crystal	space group	method	remark	formation enthalpy [eV per atom]
MgScRh	P-62m, no. 189	DFT-PBEsol	-	-0.55
Al4GaN3O3	Pmm2, no. 25	MS0	-	-2.06
SnSi4C5	I-4m2, no. 119	PET-OMAD-S (machine-learned potential)	-	0.00
BeCaSnSiP4	I-4, no. 82	DFT-PBEsol	-	-0.25
KCu3O2	P-3m1, no. 164	DFT (r2SCAN)	-	-0.78
KNaCu2Te2	P-3m1	DFT-PBEsol	-	-0.51
Ba3SrCa2F6	C2/m, no. 12	r2SCAN+SOC	-	-3.11
Ga4BP5	R3m	DFT (r2SCAN)	-	-0.36
Ag2AuCu	P4/mmm, no. 123	hybrid DFT (HSE06)	doubtful: it includes the strain energy of another functional's geometry	0.02
MgZn5Se6	P3m1	DFT (r2SCAN)	-	-0.94
Ca3Al2Se6	R3, no. 146	r2SCAN+rVV10	-	-1.55
ZrRuIrSi2	I-4m2, no. 119	hybrid DFT (HSE06)	-	-1.07
Y3RuZn2	P4/mmm, no. 123	hybrid DFT (HSE06)	-	-0.45
LaSc2F3At6	Cm, no. 8	r2SCAN+D3(BJ)	-	-2.37
MnFeAuC	P2/m	hybrid DFT (HSE06)	doubtful	0.27
CsRbSn2O3	C2	DFT (LDA)	doubtful: it includes the strain energy of another functional's geometry	-1.53